Simulation summary

According to DFT (PBEsol), PdGa5 (I4/mcm) has a net magnetic moment μ of 0.00 μB/atom.
At the the study of a defect (r²SCAN, along one configuration coordinate) level, Nb-site Sn in Wadsley–Roth Nb$_{12}$WO$_{33}$ shows a defect emission linewidth (FWHM) at T = 300 K of 0.73 eV and a defect Huang-Rhys factor S of 22.1.
According to r2SCAN meta-GGA, FeNi$_4$Zn$_3$ (P4/mmm) has a calculated energy gap of 0.00 eV.
At the DFT (PBEsol) level, a (10$\bar{1}$0)-oriented surface of YbAgGe (P$\bar{6}$2m) shows a specific surface energy of 1.27 J m-2.
According to HSE06 hybrid DFT, K$_2$SiAs$_2$ (Ibam) has a calculated direct band gap of 2.09 eV and a calculated E$_g$^SOC of 1.70 eV.
According to r2SCAN meta-GGA, Na5Sn2 (R-3m) has a volume per atom of 26.9 Å³/atom.
According to r2SCAN meta-GGA, the (010) surface of Sc2AgS (Cmcm) has a specific surface energy of 0.78 J m-2.
According to r²SCAN+rVV10, Cu₂MgSiTe₃S (Cm) has a volume per atom of 24.9 Å³/atom.